| Crystal | Symmetry | Case | Theory | Remark | Result | expt. |
|---|---|---|---|---|---|---|
| NbRu2Al | Fm-3m | neutral Nb-on-Al antisite, 32-atom cell, from the pure elements | PET-OMAD-S (machine-learned potential) | - | formation energy 1.77 eV | - |
| InSbSeTe₂ | R3m | - | PET-MAD-S 1.6+D3(BJ) (machine-learned potential) | - | formation energy -0.36 eV/atom | - |
| orthorhombic SrCuO₂ | - | - | PBE | - | volume 14.7 Å³/atom | - |
| Sn₂Ge₂Se₂STe | Pm | - | B3PW91 | - | calculated band gap 1.30 eV | - |
| epsilon-titanium hydride(101) slab | I4/mmm | 12.6 Å thick film | PBEsol | - | surface energy 1.54 J/m2 | - |
| corundum-type Ti2O3 | R-3c | (10-11) surface, 8.3 Å film | PBE+U | - | calculated band gap 0.00 eV | bulk Ti2O3 (α, R-3c): band gap 0.1 eV (approximate value) |
| NaLiTa₂O₆ | R3 | - | AM05 | - | hole mass (harmonic mean over directions) 2.490 m_e | - |
| AuCuSn₈(010) slab | C222 | 17.4 Å thick film | PBEsol | - | mean distance to the nearest neighbour 2.743 Å; distance between the film's outermost nuclei 14.34 Å; shortest distance between two atoms 2.675 Å | - |
| TiIrO₄ | Cmmm | Ga_Ir center, 1 in every 4 substituted | PBE | - | density of states within about 0.4 eV of the Fermi level 0.348 states/eV per atom | - |
| Al7InN8 | P3m1 | - | LDA | doubtful: it includes the strain energy of another functional's geometry | energy of mixing from InN and AlN in the P63mc structure 35.14 meV/atom | - |
| cubic perovskite CsHgCl₃ | - | - | PBEsol | - | lattice constant a 5.278 Å | a = 5.45 Å (perovskite, cubic perovskite cell) |
| 4H-SnS2 | P63mc | sheet, 1 layer | PBEsol+D3(BJ) | - | electron affinity 5.20 eV | SnS2 (P-3m1): electron affinity 4.16 eV (single crystal, 300 K, slight surface contamination, possible band bending, XPS and IPES) |
| InGa₂Al₂Sb₅ | Cm | neutral Al_Ga center (site 2 of 2), supercell size: 30 atoms | PBE | - | mean outward shift of the defect site's first shell of neighbours 0.004 Å; largest shift of a host atom 0.009 Å | - |
| Na₄PtO₄ | I4/m | - | PBE | - | volume 13.7 Å³/atom | - |
| B1 titanium carbide(001) slab | - | 8.6 Å thick film | revPBE | - | density of states within about 0.2 eV of the Fermi level 0.177 states/eV per atom | - |
| WP₂ (tungsten diphosphide) | Cmc2₁ | (010) face, 11.1 Å thick film | LDA | - | work function 5.10 eV | - |
| Li₄AlGa₃O₈ | P1 | - | SevenNet-l3i5 (machine-learned potential) | - | volume 11.0 Å³/atom | - |
| IrPtSi2 | Pmn21 | - | r2SCAN | - | lattice constant a 3.549 Å; lattice constant b 5.449 Å; lattice constant c 6.051 Å; density 12.59 g/cm³; mean distance to the nearest neighbour 2.403 Å; shortest distance between two atoms 2.403 Å | - |
| Zr6CN3 | R3 | F substituting for N (site 1 of 3), 1 in 9 | PBE | - | substitution energy -0.36 eV | - |
| ordered MoS₁.₂₅Se₀.₇₅ | Pm | neutral Hᵢ center, supercell size: 24 atoms | PBE+D3(BJ) | - | largest shift of a host atom 0.062 Å | - |
| ordered NiSi₀.₅Ge₀.₅ | Pmc2₁ | - | PET-OMat-S (machine-learned potential) | without LO-TO splitting | highest zone-center phonon frequency 363 cm-1 | - |
| Ca₅ZnO₆ | P2/m | - | HSE06@PBE | - | calculated band gap 4.97 eV | - |
| wurtzite gallium nitride(101̄0) slab | - | 5.5 Å thick film | PBEsol+D3(BJ) | doubtful: it includes the strain energy of another functional's geometry | surface energy 2.24 J/m2 | - |
| α-Sr₂VO₄(001) slab | I4/mmm | 6.3 Å thick film | MACE-MPA-0 (machine-learned potential) | - | surface energy 0.61 J/m2 | - |